Computed values

Task: estimate the at 0 K, r2SCAN result for KSrH3 in R3c, No. 161.
Answer: max. clamped EO coefficient rij 2.55 pm/V, clamped (n³r)_max 11.8 pm/V and largest clamped electro-optic figure of merit n³r/ε with ε along the field 0.92 pm/V

Task: estimate the at 0 K, r2SCAN+rVV10 result for Sr2GeSe4 in Ama2.
Answer: max. clamped EO coefficient rij 4.55 pm/V, clamped (n³r)_max 58.9 pm/V and largest clamped electro-optic figure of merit n³r/ε with ε along the field 5.36 pm/V